Computed values

r2SCAN+rVV10//rev-vdW-DF2 gives the reaction Mo(N(CH3)2)2(NH)* → Mo(N(CH3)2)2N* + H* on Mo/N-terminated β-Mo2N(001) (remark: this method puts whole depositions too far uphill) a reaction energy for separately adsorbed reactants and products of -0.36 eV.
rev-vdW-DF2 predicts that the surface reaction cyclo[CH(O)CHCHCHCH](ads) → cyclo[CCH(O)CHCHCH](ads) + H(ads) on Ru(10-15) (remark: this method missed its lab check) has an Ea from the adsorbed reactant of 0.52 eV.
RPBE//rev-vdW-DF2 predicts that the reaction chain-C6* → 2 CCC* on Si-terminated MnP-type RhSi(011) (axes b < a < c) (chain-C6: a chain of bare carbon atoms) has an Ea from the adsorbed reactant of 1.73 eV.
hybrid DFT (HSE06) predicts that Si-site Fe (FeSi) in β-Si3N4 in No. 176 (charge -2, spin 2, about Cs symmetry, nucleus: Si with 4 N at 1.65 to 1.75 Å, 2.99 Å from the atom with the most spin) (remark: the isotropic part lacks core polarization) has a ²⁹Si HFC Axx (principal value of smallest magnitude) of 0.05 MHz, a ²⁹Si hyperfine parameter A2 (principal values ordered by magnitude) of 0.25 MHz and a largest-magnitude principal value of the ²⁹Si hyperfine tensor of -1.51 MHz.
r2SCAN+rVV10 gives Hf dopant on the Al sublattice at the (21-30)-plane 180° domain wall in wurtzite AlN (inversion domain boundary (IDB*) stepping via migration of its kinks, kink spacing 2½ cells, +4% biaxial strain normal to the polar axis, q = +1, 83 Å² of wall per defect) (remark: not checked against measurements; uncorrected for its images' field, which can attract the wall) an Ea for the wall step through the defect, easier direction of 0.443 eV, a harder-direction activation barrier for a domain-wall step across the defect of 0.447 eV, an overall DW propagation barrier across the defect site (easier direction) of 0.806 eV and an Ea for domain-wall motion past the defect (overall, hard direction) of 0.814 eV.
r2SCAN + T-matrix and Boltzmann transport gives Si-site Au (AuSi) in zinc-blende GeSi (ordered host, 1×10²⁰ defects per cm³ in charge state -1, excluding free-carrier scattering) (remark: this method missed its lab check on dopants that give free carriers; rough, as its electronic state depends on the k-points; the real, disordered material conducts heat much less well; sensitive to a small gap between the defect's levels) a kL (T = 200 K) of 34.4 W m⁻¹ K⁻¹, a kL (T = 400 K) of 22.4 W m⁻¹ K⁻¹ and a kL (T = 600 K) of 17.7 W m⁻¹ K⁻¹.
HSE06 on r2SCAN geometries gives Y-doped In2O3 (Ia-3, 6.25% of In sites substituted, 1.9×10²¹ cm⁻³) (neutral dopant in a periodic supercell, site coordinated by 6 O, undoped r2SCAN lattice parameters, site symmetry 2, without SOC) (remark: not checked against measurements; another form is close in energy, and other methods may prefer it) a doping-induced valence band edge shift (aligned at the host cores) of -0.033 eV, a VBM spectral weight of 94 %, an Y character at the top of the valence band of 0.3 %, a doping-induced conduction band edge shift (aligned at the host cores) of 0.199 eV, a band-unfolding weight of the CBM state of 93 % and an yttrium character of the conduction band edge of 1.4 %.
r2SCAN+rVV10//rev-vdW-DF2 gives the reaction CHOH* → HCO* + H* on Co/Si-terminated CoSi(100) (remark: the same calculation in rev-vdW-DF2 missed its lab check; the slab's lower magnetic state isn't used) an Ea from the adsorbed reactant of 0.61 eV.
LAK on r2SCAN geometries gives an O atom (bonded to 2 In and 2 Zn; 2.54 Å from the defect) at an O vacancy (charge 0; the missing O was bonded to 2 In, 1 Ga and 1 Zn; nearest metals Ga at 1.5 Å, Zn at 2.2 Å, In at 2.3 Å, In at 2.8 Å and Ga at 3.3 Å) in InGaZnO4 quenched into the amorphous state at 270 K ps⁻¹ (remark: such values missed their lab check; a learned potential made the glass) a NQCC C_Q for ¹⁷O of 4.48 MHz.
rev-vdW-DF2//r2SCAN+rVV10 gives the removal of one surface atom as H2O(g) on (10-10)-oriented wurtzite ZnO with 6.0 HF/nm² adsorbed on a previously adsorbate-free surface (1.34 nm² slab cell) (remark: not checked against measurements; a rebuilt layer, which a real surface needn't reach; an upper bound) an E_rem, lowest value among the sites found, any ligands sourced from the surface of 1.37 eV.
B3LYP-D4/C-PCM with no outer waters gives [SbF5(H2O)] in water (octahedral, spin multiplicity 1) a Sb–F bond length of 1.920 Å and a Sb–OH₂ distance of 2.119 Å.
scalar-relativistic LDA gives an isolated pair of neutral Ru and Re atoms (lowest electronic state found, classical scattering by the repulsive part of the potential, by centre-of-mass energy) (remark: not checked against measurements) a diffusion cross-section Q⁽¹⁾ at E = 100 eV of 4.66 Å², a diffusion cross-section Q⁽¹⁾ at E = 300 eV of 3.23 Å², a diffusion cross-section Q⁽¹⁾ at E = 1000 eV of 1.95 Å² and a diffusion cross-section Q⁽¹⁾ at E = 3000 eV of 1.10 Å².
DFT (r2SCAN) gives an O atom (neighbours Ga at 1.86 Å (which has 4 O), Ga at 1.88 Å (4 O), Zn at 1.95 Å (4 O); 2.39 Å from the defect) at an O vacancy (charge 0; the missing O was bonded to 2 In, 1 Ga and 1 Zn; nearest metals In at 1.8 Å, In at 1.9 Å, Ga at 2.2 Å, Zn at 2.5 Å and Ga at 3.6 Å) in In-Ga-Zn oxide (amorphous, 1:3:2 metal atomic ratio) (remark: such values missed their lab check; a learned potential made the glass) a NQCC C_Q for ¹⁷O of 5.50 MHz and an asymmetry parameter of the nuclear quadrupole interaction of 0.29.
r2SCAN+rVV10 predicts that one He atom in amorphous SiO2 (at one cell's bottleneck, in a ring of 6 Si and 6 O atoms, centred 2.31 Å from the nearest atom of the undisturbed glass, closest contact He to O 2.47 Å, at the transition state) (remark: a learned potential made the glass) has a net Bader charge of the helium atom of -0.02 e, a max. atomic displ. (host atoms) of 0.18 Å and a distortion energy of the glass matrix of 0.02 eV.
DD-RSH-CAM gives Se-site Cl (ClSe) in wurtzite CdSe in No. 186 (remark: this method missed its lab check) a highest stable defect charge state of 1 e and a lowest stable net charge of 0.00 e.
r2SCAN+rVV10 predicts that AlMe3 adsorbed on AlN(0001), with OH on three in four of the top Al atoms and H2O on the rest (molecularly adsorbed at 1.00 per nm²) (remark: the slab has an unscreened polarization field; the surface is metastable, as it has a lower form) has a d_min(Al_ads-O_surf) of 1.93 Å and a largest change in aluminum-carbon bond length on adsorption of 0.044 Å.
ωB97M-V//ωB97X-D3(BJ) predicts that CF3CH2OH⁻(g, loosely bound complex) → CF3CH2⁻(g) + OH(g) (parent molecule: 2,2,2-trifluoroethanol) (remark: not checked against measurements; the ion is at best metastable) has an energy of dissociation at 0 K of 2.23 eV.
transition-state theory on optB88-vdW//r2SCAN+rVV10 predicts that tetrakis(dimethylamido)hafnium adsorbed on a full inhibitor layer of bis(dimethylamino)dimethylsilane (bound by SiMe2(NMe2)2 → SiC6H17N2* + ½ H2; 2.0 per nm²), less one molecule per cell, on bare Mo(110) (1.54 nm² cell) (remark: not checked against measurements; the inhibitors move aside, over an unknown barrier; with estimated vibrations) has a kB T² d ln k_des/dT for molecular desorption at 250 °C of 1.40 eV, a common logarithm of k_des in s⁻¹ for the molecularly adsorbed species leaving intact at 150 °C of 6.4, a common logarithm of k_des in s⁻¹ for the molecularly adsorbed species leaving intact at 250 °C of 9.6 and a common logarithm of k_des in s⁻¹ for the molecularly adsorbed species leaving intact at 350 °C of 11.8.
binary-encounter-Bethe (BEB) theory on Hartree-Fock orbitals with an ωB97M-V threshold gives gaseous BH(OtBu) (name: (tert-butoxo)hydridoboron) (remark: not checked against measurements) a maximum total electron-impact ionization cross section of 13.8 Å² and an electron energy at which the ionization cross section peaks of 78 eV.
optB88-vdW//rev-vdW-DF2 predicts that the reaction Cu(P(CH3)3)(acac)(g) + 3 Al(CH3)3(g) → CuAl2(s) + Al(acac)(CH3)2(g) + P(CH3)3(g) + 7/16 CH2CCHCCH(g) + 77/16 CH4(g) (acac: acetylacetonate) (remark: this method missed its lab check, putting depositions too far uphill) has an E_elec(products) − E_elec(reactants) of -3.11 eV, a free energy change of the reaction at 200 °C, 1 bar of each gas of -4.29 eV, a free energy change of the reaction at 300 °C, 1 bar of each gas of -4.54 eV and a free energy change of the reaction at 400 °C, 1 bar of each gas of -4.77 eV.
PBEsol on r2SCAN+rVV10 geometries gives a free-standing HfO2 slab (parent phase: polar orthorhombic Pca21, orientation: (111), cation layers: 5) (polar axis along c, 1 H2O adsorbed on each surface and 1 H⁺ transferred from the positive to the negative surface per 45 Å² cell) (remark: not checked against measurements) an E_surf (mean of both faces, relative to the crystal and free H2O at 0 K) of 0.8 J m⁻², an energy above the monoclinic bulk (space group P21/c), with H2O referenced to the free molecule at 0 K of 271.9 meV per cation, an energy of the parent bulk crystal relative to the bulk monoclinic (P21/c) phase of 60.0 meV per cation and a change in total energy per cell when the adsorbate-free film takes up H2O (negative if stabilizing) of -3.736 eV.
hybrid DFT (HSE06) gives a C–N defect pair (C(i)–N(i)) in diamond cubic Si in No. 227 (charge 0, spin 1/2, about Cs symmetry, nucleus: Si with 4 Si at 2.32 to 2.36 Å, 3.36 Å from the atom with the most spin, mean of 2 alike) (remark: the isotropic part lacks core polarization) a ²⁹Si HFC Axx (principal value of smallest magnitude) of -46.8 MHz, a ²⁹Si hyperfine parameter A2 (principal values ordered by magnitude) of -47.3 MHz and a largest-magnitude principal value of the ²⁹Si hyperfine tensor of -62.9 MHz.
ωB97M-V/SMD//B3LYP-D4 predicts that the third intermediate in the aqueous cleavage of the Si-N bond of SiF3-NHSiH3 (a cluster model of silicon nitride) by HF with HCl (3 further explicit waters, etchant at 1 mol/L, its parts already together, associative path; at this point: adduct) has a Wiberg bond order between the central Si and the leaving N of 0.46, a net atomic charge of the silicon centre from intrinsic atomic orbitals of 1.98 e, an IAO atomic charge on the departing N atom of -0.94 e and a Wiberg bond order of the new Si–O bond of 0.39.
r2SCAN+rVV10//rev-vdW-DF2 gives the reaction Sc(cyclo[CCHCHCHCH])(Me-amd)(Cp)* → Sc(Me-amd)(Cp)* + cyclo[CCHCHCHCH]* on Al/Sc-terminated Al3Sc(111) (Me-amd: N,N'-dimethylacetamidinate) (remark: the same calculation in rev-vdW-DF2 missed its lab check) an Ea from the adsorbed reactant of 0.52 eV.
r2SCAN + SOC gives YRuB2 in No. 62 (geometry optimized at the r²SCAN level, axis convention b < a < c) a vF (Fermi-surface average) of 1.90 ×10⁵ m/s.
DFT (r2SCAN) predicts that heavily doped Si (Fd-3m) with Ga substituting for 1.85% of the host atoms (9.2×10²⁰ cm⁻³) (neutral dopants in a periodic supercell, undoped r2SCAN lattice parameters, without SOC) (remark: not checked against measurements) has a doping-induced shift of the lowest sublevel of the split valence band edge of -0.608 eV, a SW of the lowest VBM sublevel of 9 %, an Ev(doped) − Ev(undoped) for the second-lowest sublevel of the split edge of 0.172 eV and a Bloch spectral weight of the second level of the split VBM in order of increasing energy of 90 %.
DFT (r2SCAN) gives the antiphase boundary on (1 1 1) with displacement vector 1/2[1 -1 0] in L12 Al3Lu a radius of the largest empty sphere, measured to the nearest nucleus of 2.11 Å.
r2SCAN+rVV10 gives a free-standing HfO2 slab (parent phase: tetragonal P42/nmc, orientation: (101), cation layers: 6) (3.6 × 3.6 × 5.2 Å cell setting, bare surfaces, 2 Hf replaced by Sc in the topmost cation layer and 1 O removed from the slab per 45 Å² cell) (remark: not checked against measurements; includes the doped film's leaving its phase; the k-mesh can miss a band edge) a depth of the valence band maximum below the vacuum level of the face near the dopants of 6.80 eV, an E_vac − E_VBM at the far surface of 4.83 eV, an electron affinity of the surface near the dopants of 4.14 eV, a χ (surface far from the dopants) of 2.16 eV and a theoretical band gap (counting any surface states) of 2.7 eV.
ωB97M(2)//PBE0-D3(BJ) predicts that the gas-phase reaction Ti(NMe2)2 → Ti(NMe2) + NMe2 (remark: not checked against measurements) has an enthalpy of bond dissociation at 298 K of 351.0 kJ mol⁻¹.
scalar-relativistic MP2 predicts that an isolated pair of neutral Xe and Cs atoms (lowest electronic state found, head-on collision, by centre-of-mass energy) (remark: not checked against measurements) has a turning-point distance for a collision energy of 1 eV of 2.974 Å, a turning-point distance for a collision energy of 3 eV of 2.613 Å, a turning-point distance for a collision energy of 10 eV of 2.198 Å, a turning-point distance for a collision energy of 30 eV of 1.813 Å, a turning-point distance for a collision energy of 100 eV of 1.393 Å and a turning-point distance for a collision energy of 300 eV of 1.055 Å.
HISS + transition-state theory with a kT/h prefactor predicts that a regular Si-N bond near the interface of nitrided SiO2 on Si(001) (1.5 Å into the amorphous SiO2 from interface 1, total charge 0, reaction: Si-N + H2O → Si-OH + H-N) (remark: one path at one site in one model; not checked against measurements) has a log10 of the ZPE-corrected forward rate constant in s⁻¹ at 125 °C of -3.3, a log10 of the ZPE-corrected forward rate constant in s⁻¹ at 400 °C of 3.5, a zero-point-corrected log10 of the reverse reaction rate in s⁻¹ at 125 °C of -1.2 and a zero-point-corrected log10 of the reverse reaction rate in s⁻¹ at 400 °C of 4.8.
DFT (r2SCAN) predicts that Sc-substituted wurtzite AlN (50% cation-site substitution) (zero external stress, random alloy modelled by one Al24Sc24N48 SQS, no domain walls) has an elastic stiffness C11 of 285 GPa, an elastic stiffness C12 of 159 GPa, an elastic stiffness C13 of 138 GPa, an elastic stiffness C33 of 130 GPa and an elastic stiffness C44 of 113 GPa.